DFT results

| Formula | Symmetry | Method | Result |
|---|---|---|---|
| Nb2Te3S | P3m1 | r²SCAN+rVV10 | average atomic basin volume of niobium from Bader analysis 15.2 Å³; average atomic basin volume of tellurium from Bader analysis 32.7 Å³; average atomic basin volume of sulfur from Bader analysis 25.2 Å³ |
| CrFe<sub>2</sub>Rh | I-4m2, No. 119 | r2SCAN meta-GGA | bulk elastic modulus 162 GPa |
| Ca<sub>3</sub>UTi<sub>4</sub>O<sub>12</sub> | Pm, No. 6 | r²SCAN+U | unsigned on-site spin magnetic moment (U, w/ SOC) 2.05 Bohr magnetons; unsigned on-site spin magnetic moment (Ti, w/ SOC) 0.27 Bohr magnetons; net spin magnetisation including spin-orbit coupling 3.89 μB per formula unit |
| C<sub>36</sub>H<sub>42</sub>Cr | C2, No. 5 | r²SCAN+rVV10 | conduction-band effective mass 9.70 m_0 |
| Au<sub>2</sub>In<sub>2</sub>Sn | Cmcm, No. 63 | r2SCAN meta-GGA | unscreened plasma frequency 5.81 eV; rms band velocity at the Fermi level 9.63 ×10⁵ m/s; ρ·λ 14.6 ×10⁻¹⁶ Ω m²; lowest Drude plasma frequency 4.38 eV; plasma frequency along the direction where it is highest 6.66 eV; resistivity–mean free path product along the best axis 11.4 ×10⁻¹⁶ Ω m² |
| Na6RuF12 | P-1 | r2SCAN meta-GGA | local magnetic moment on Ru 1.62 Bohr magnetons |
| PbCo2(HPO4)(PO4)(OH)·H2O | P21/m | r²SCAN+U | unsigned on-site spin magnetic moment (Co, w/ SOC) 2.61 Bohr magnetons; net spin magnetisation including spin-orbit coupling 3.00 μB per formula unit |
| YNi<sub>3</sub>Ge<sub>2</sub> | C2/m, No. 12 | r2SCAN meta-GGA | average volume per atom 14.8 Å^3/atom |
| Sc3Pt2Au | P4/mmm | r2SCAN meta-GGA | product of resistivity and electron mean free path along the least favourable axis 11.5 ×10⁻¹⁶ Ω m² |
| AgZnGa<sub>3</sub> | Cmcm, No. 63 | r2SCAN meta-GGA | 400–700 nm absorption cross section per volume of a sphere in water in the small-particle limit 6.4 μm²/μm³; 700–1350 nm absorption cross section per volume of a sphere in water in the small-particle limit 2.3 μm²/μm³ |
| SnBi | Imm2, No. 44 | r²SCAN+rVV10 | formation energy 0.09 eV/atom |
| Ca3Cu4Sn7 | C2/m | r2SCAN meta-GGA | unscreened plasma frequency 3.98 eV; rms band velocity at the Fermi level 6.74 ×10⁵ m/s; ρ·λ 22.2 ×10⁻¹⁶ Ω m²; lowest Drude plasma frequency 3.29 eV; plasma frequency along the direction where it is highest 4.79 eV; resistivity–mean free path product along the best axis 15.8 ×10⁻¹⁶ Ω m² |
| C<sub>16</sub>H<sub>11</sub>BrCl<sub>2</sub>O<sub>2</sub> | P-1, No. 2 | r²SCAN+rVV10 | EFG V<sub>zz</sub> (Br) 75.0 ×10²¹ V/m²; η of the EFG at Br 0.09; Br quadrupolar coupling constant C<sub>Q</sub> (absolute value) 560 MHz; Br NQR frequency ν<sub>NQR</sub> (highest line) 280 MHz |
| La6RuIr2Au | R3 | r2SCAN meta-GGA | elastic constant C<sub>11</sub> 64.3 GPa; elastic constant C<sub>12</sub> 35.1 GPa; elastic constant C<sub>13</sub> 33.6 GPa; elastic constant C<sub>33</sub> 62.1 GPa; elastic constant C<sub>44</sub> 21.1 GPa; elastic constant C<sub>14</sub> -0.9 GPa |
| K<sub>5</sub>AtO<sub>6</sub> | C2/m, No. 12 | r2SCAN meta-GGA | E<sub>hull</sub> 0.0 meV per atom; density ρ 3.87 g cm⁻³; formation energy per atom including spin-orbit coupling -1.222 eV/atom |
| Ca<sub>3</sub>IrGa<sub>2</sub> | Pnma, No. 62 | r2SCAN meta-GGA | mean net atomic charge of Ca from Bader analysis 1.34 e; mean net atomic charge of Ir from Bader analysis -1.95 e; mean net atomic charge of Ga from Bader analysis -1.03 e |